{"compound": "NiCuAl", "space_group": "Cmcm", "system": "(001) surface, 5.7 Å film", "method": "r2SCAN meta-GGA", "mean distance to the nearest neighbour [Å]": 2.436, "distance between the film's outermost nuclei [Å]": 3.894, "shortest distance between two atoms [Å]": 2.396}
{"compound": "LaScNi2Sn2", "space_group": "P-3m1", "system": "(10-10) face, 3.8 Å thick film", "method": "r2SCAN meta-GGA", "mean distance to the nearest neighbour [Å]": 2.676, "distance between the film's outermost nuclei [Å]": 2.998, "shortest distance between two atoms [Å]": 2.486}
{"compound": "ordered Cd0.75Zn0.25S0.5Te0.5", "space_group": "P3m1", "system": "(11-20) face, 8.5 Å thick film", "method": "HSE06 hybrid DFT", "mean distance to the nearest neighbour [Å]": 2.498, "distance between the film's outermost nuclei [Å]": 7.590, "shortest distance between two atoms [Å]": 2.257}
{"compound": "UGeTe", "space_group": "I4/mmm", "system": "(100) face, 6.1 Å thick film", "method": "DFT (PBEsol)", "mean distance to the nearest neighbour [Å]": 2.878, "distance between the film's outermost nuclei [Å]": 4.489, "shortest distance between two atoms [Å]": 2.543}
{"compound": "CaLaCo4As4", "space_group": "P4/mmm", "system": "(101) face, 7.4 Å thick film", "method": "DFT (PBEsol)", "mean distance to the nearest neighbour [Å]": 2.397, "distance between the film's outermost nuclei [Å]": 6.443, "shortest distance between two atoms [Å]": 2.212}
{"compound": "Y8Ti", "space_group": "I4/mmm", "system": "(101) face, 8.8 Å thick film", "method": "r2SCAN meta-GGA", "mean distance to the nearest neighbour [Å]": 3.100, "distance between the film's outermost nuclei [Å]": 7.732, "shortest distance between two atoms [Å]": 2.769}
{"compound": "Ba2Ca7", "space_group": "P-31m", "system": "(10-10) face, 11.9 Å thick film", "method": "r2SCAN meta-GGA", "mean distance to the nearest neighbour [Å]": 3.901, "distance between the film's outermost nuclei [Å]": 10.95, "shortest distance between two atoms [Å]": 3.787}
{"compound": "post-perovskite CaIrO3", "system": "(110) face, 12.1 Å thick film", "method": "DFT (PBEsol)", "mean distance to the nearest neighbour [Å]": 2.011, "distance between the film's outermost nuclei [Å]": 11.36, "shortest distance between two atoms [Å]": 1.838}
{"compound": "HfPtSe3Te", "space_group": "C2/m", "system": "sheet, layer number N = 1", "method": "r2SCAN+D3(BJ)", "mean distance to the nearest neighbour [Å]": 2.571, "height between the outermost atoms [Å]": 3.397, "lattice constant a [Å]": 3.759, "lattice constant b [Å]": 6.253}
{"compound": "La2Rh2Pd", "space_group": "P4/mbm", "system": "(101) face, 5.1 Å thick film", "method": "r2SCAN meta-GGA", "mean distance to the nearest neighbour [Å]": 2.599, "distance between the film's outermost nuclei [Å]": 4.339, "shortest distance between two atoms [Å]": 2.483}
{"compound": "Fe3Al2", "space_group": "Fdd2", "system": "(010) face, 6.1 Å thick film", "method": "DFT (PBEsol)", "mean distance to the nearest neighbour [Å]": 2.363, "distance between the film's outermost nuclei [Å]": 5.220, "shortest distance between two atoms [Å]": 2.236}
{"compound": "TiSi", "space_group": "Cmmm", "system": "(010) surface, 6.2 Å film", "method": "r2SCAN meta-GGA", "mean distance to the nearest neighbour [Å]": 2.639, "distance between the film's outermost nuclei [Å]": 4.146, "shortest distance between two atoms [Å]": 2.638}